DFT results

| formula | space group | case | functional | mean atomic volume [Å³/atom] |
|---|---|---|---|---|
| CoNi₃ | R-3m, no. 166 | (0001)-plane biaxial strain: +1.6% | r2SCAN+rVV10 | 10.7 |